We ran DFT (PBEsol) on a neutral In interstitial in ScInAlAs3 (space group P3m1) (24-atom cell) and found that its largest displacement magnitude among host-lattice atoms is 2.196 Å.
When neutral Hg_{i} in CsHg2 (space group Fd-3m, #227) (24 atoms per supercell) is calculated with DFT (PBE), the largest displacement magnitude among host-lattice atoms is 0.920 Å.
When neutral O_{i} in Cu3Se2 (space group Cm, #8) (30 atoms per supercell) is calculated with r2SCAN meta-GGA, the largest displacement magnitude among host-lattice atoms is 0.476 Å.
When neutral O_{i} in PbSb2O6-type SrSb2O6 (27 atoms per supercell) is calculated with DFT (PBEsol), the largest displacement magnitude among host-lattice atoms is 0.862 Å.
We ran DFT (PBE) on neutral La_{i} in LaYTa2O8 (space group P2, #3) (24 atoms per supercell) and found that its largest displacement magnitude among host-lattice atoms is 0.969 Å.
We ran DFT (PBE) on neutral V_{O} (next to 1 Ge) in Li2CdGeO4 (space group C2221, #20) (32 atoms per supercell) and found that its largest displacement magnitude among host-lattice atoms is 0.493 Å.
We ran DFT (PBEsol) on neutral O_{i} in Al2CTe (space group R3m, #160) (64 atoms per supercell) and found that its largest displacement magnitude among host-lattice atoms is 0.536 Å.
We ran DFT (PBEsol) on a neutral Zn interstitial in Mg2CdZn2O5 (space group R3m) (30-atom cell) and found that its largest displacement magnitude among host-lattice atoms is 2.244 Å.
When neutral V_{Si} (site 4 of 8) in GeSi8C3 (space group Cm, #8) (36 atoms per supercell) is calculated with DFT (PBE), the largest displacement magnitude among host-lattice atoms is 1.903 Å.
When neutral Mg_{i} in Mg3AsSb (space group Pmm2, #25) (30 atoms per supercell) is calculated with DFT (PBE), the largest displacement magnitude among host-lattice atoms is 0.259 Å.
When neutral V_{Cr} (site 3 of 3) in ZnCr2O2Se2 (space group Cm, #8) (28 atoms per supercell) is calculated with DFT (PBEsol), the largest displacement magnitude among host-lattice atoms is 0.502 Å.
When neutral V_{Ga} in GaAlNAs (space group P3m1, #156) (36 atoms per supercell) is calculated with DFT (PBEsol), the largest displacement magnitude among host-lattice atoms is 0.435 Å.